DFT results

formula	system	theory	ruthenium-carbon distance in the activated complex (bond being broken) [Å]	TS imaginary mode frequency with a frozen slab (absolute value) [cm⁻¹]	q_ads(TS), net Bader charge [e]	zero-point energy correction to the forward activation energy [eV]
reaction Ru(hfac)(CO)* → Ru(hfac)* + CO* on Ru(0001)	hfac: hexafluoroacetylacetonate	rev-vdW-DF2	2.48	55	-1.30	0.00